Calculated properties

According to vdW-DF2, Li2TiF6 (P-31m) has a single-crystal elastic constant C13 of 42.53 GPa, a single-crystal elastic constant C33 of 133.0 GPa, a single-crystal elastic constant C44 of 44.20 GPa, a Hill-averaged Poisson ratio of 0.240, a longitudinal wave velocity of the polycrystalline aggregate of 6.247 km s⁻¹ and a polycrystalline transverse sound velocity of 3.652 km s⁻¹.
According to hybrid DFT (HSE06), AlCaBa2 (P4mm, no. 99) has a single-crystal elastic constant C13 of 10.39 GPa, a single-crystal elastic constant C33 of 19.44 GPa, a single-crystal elastic constant C44 of 7.82 GPa, a Hill-averaged Poisson ratio of 0.249, a longitudinal wave velocity of the polycrystalline aggregate of 2.851 km s⁻¹ and a polycrystalline transverse sound velocity of 1.647 km s⁻¹.
At the DFT-PBEsol level, Au8MnTiSc2 (I4/mmm, no. 139) shows a single-crystal elastic constant C13 of 114.9 GPa, a single-crystal elastic constant C33 of 264.1 GPa, a single-crystal elastic constant C44 of 63.43 GPa, a maximum atom-resolved spin moment of 4.031 Bohr magnetons, a Hill-averaged Poisson ratio of 0.360 and a longitudinal wave velocity of the polycrystalline aggregate of 3.838 km s⁻¹.
At the DFT-PBEsol level, LaHfRh2 (P4/mmm) shows a single-crystal elastic constant C13 of 106.0 GPa, a single-crystal elastic constant C33 of 207.6 GPa, a single-crystal elastic constant C44 of 22.47 GPa, a direction-averaged Drude plasma frequency of 4.623 eV, a basal-plane Drude plasma energy ħω_p of 4.604 eV and a Drude plasma energy ħω_p along the c axis of 4.660 eV.
According to DFT-PBEsol, Sc2NS (R3m) has a single-crystal elastic constant C13 of 74.83 GPa, a single-crystal elastic constant C33 of 322.7 GPa, a single-crystal elastic constant C44 of 106.2 GPa, a direction-averaged Drude plasma frequency of 3.427 eV, a basal-plane Drude plasma energy ħω_p of 4.005 eV and a Drude plasma energy ħω_p along the c axis of 1.777 eV.
According to hybrid DFT (HSE06), GaNi2Cd (P4/mmm, no. 123) has a single-crystal elastic constant C13 of 117.4 GPa, a single-crystal elastic constant C33 of 167.8 GPa, a single-crystal elastic constant C44 of 77.06 GPa, a Hill-averaged Poisson ratio of 0.350, a longitudinal wave velocity of the polycrystalline aggregate of 4.600 km s⁻¹ and a polycrystalline transverse sound velocity of 2.210 km s⁻¹.
According to DFT-PBEsol, MgSc2O4 (R3m, no. 160) has a single-crystal elastic constant C13 of 90.79 GPa, a single-crystal elastic constant C33 of 198.4 GPa, a single-crystal elastic constant C44 of 67.01 GPa, a Hill-averaged Poisson ratio of 0.323, a longitudinal wave velocity of the polycrystalline aggregate of 8.117 km s⁻¹ and a polycrystalline transverse sound velocity of 4.151 km s⁻¹.
At the DFT-PBEsol level, NaN3 (I4/mcm, no. 140) shows a single-crystal elastic constant C13 of 7.03 GPa, a single-crystal elastic constant C33 of 54.14 GPa, a single-crystal elastic constant C44 of 9.31 GPa, a Hill-averaged Poisson ratio of 0.282, a longitudinal wave velocity of the polycrystalline aggregate of 4.986 km s⁻¹ and a polycrystalline transverse sound velocity of 2.747 km s⁻¹.
According to DFT-PBEsol, Be2SnGeP4 (I-4) has a single-crystal elastic constant C13 of 54.83 GPa, a single-crystal elastic constant C33 of 140.7 GPa, a single-crystal elastic constant C44 of 69.36 GPa, a Hill-averaged Poisson ratio of 0.221, a longitudinal wave velocity of the polycrystalline aggregate of 6.508 km s⁻¹ and a polycrystalline transverse sound velocity of 3.894 km s⁻¹.
According to DFT-PBEsol, ZrAuCu (I4mm) has a single-crystal elastic constant C13 of 132.2 GPa, a single-crystal elastic constant C33 of 245.6 GPa, a single-crystal elastic constant C44 of 59.56 GPa, a direction-averaged Drude plasma frequency of 2.211 eV, a basal-plane Drude plasma energy ħω_p of 2.444 eV and a Drude plasma energy ħω_p along the c axis of 1.650 eV.
According to DFT (r2SCAN), hexagonal MoP has a single-crystal elastic constant C13 of 152.3 GPa, a single-crystal elastic constant C33 of 514.1 GPa, a single-crystal elastic constant C44 of 174.2 GPa, a Hill-averaged Poisson ratio of 0.237, a longitudinal wave velocity of the polycrystalline aggregate of 7.628 km s⁻¹ and a polycrystalline transverse sound velocity of 4.479 km s⁻¹.
At the SOGGA level, Zr2Ta (P6/mmm, no. 191) shows a single-crystal elastic constant C13 of 66.16 GPa, a single-crystal elastic constant C33 of 288.2 GPa, a single-crystal elastic constant C44 of 26.93 GPa, a Hill-averaged Poisson ratio of 0.361, a longitudinal wave velocity of the polycrystalline aggregate of 4.313 km s⁻¹ and a polycrystalline transverse sound velocity of 2.009 km s⁻¹.
At the DFT-PBEsol level, ZnAg2Sr (R-3m, no. 166) shows a single-crystal elastic constant C13 of 22.93 GPa, a single-crystal elastic constant C33 of 58.17 GPa, a single-crystal elastic constant C44 of 15.06 GPa, a direction-averaged Drude plasma frequency of 6.083 eV, a basal-plane Drude plasma energy ħω_p of 6.909 eV and a Drude plasma energy ħω_p along the c axis of 3.943 eV.
According to DFT-PBEsol, PbInScBr6 (P312, no. 149) has a single-crystal elastic constant C13 of 11.61 GPa, a single-crystal elastic constant C33 of 14.58 GPa, a single-crystal elastic constant C44 of 6.72 GPa, a Hill-averaged Poisson ratio of 0.363, a longitudinal wave velocity of the polycrystalline aggregate of 2.249 km s⁻¹ and a polycrystalline transverse sound velocity of 1.044 km s⁻¹.
According to DFT-PBEsol, LiCd2GaS4 (I-42m) has a single-crystal elastic constant C13 of 45.79 GPa, a single-crystal elastic constant C33 of 66.08 GPa, a single-crystal elastic constant C44 of 29.23 GPa, a Hill-averaged Poisson ratio of 0.336, a longitudinal wave velocity of the polycrystalline aggregate of 4.391 km s⁻¹ and a polycrystalline transverse sound velocity of 2.185 km s⁻¹.
At the optB88-vdW level, BaTaN2 (R-3m) shows a single-crystal elastic constant C13 of 87.22 GPa, a single-crystal elastic constant C33 of 291.3 GPa, a single-crystal elastic constant C44 of 103.8 GPa, a Hill-averaged Poisson ratio of 0.227, a longitudinal wave velocity of the polycrystalline aggregate of 5.647 km s⁻¹ and a polycrystalline transverse sound velocity of 3.358 km s⁻¹.